At the r²SCAN level, tetragonal Zr₅Te₄ (space group I4/m) shows a bulk modulus of 72 GPa.
At the G0W0 from r²SCAN (with r²SCAN's spin-orbit coupling added) level, ZnAl2Se2S2 (space group C2) shows a calculated least direct gap by G0W0 with spin-orbit coupling of 4.24 eV and a calculated excess of the least direct gap over the band gap by G0W0 with spin-orbit coupling of 0.03 eV.
According to r²SCAN, rhombohedral ScGeSe₃ (space group R3̄) has a mean electron effective mass of 1.02 m_e.
According to the RPA on formation and cohesion (on r²SCAN's orbitals), tetragonal LiBrO₄ (space group I4̄) has a cohesive energy by the RPA of 2.42 eV per atom and a formation energy by the RPA of -0.349 eV per atom.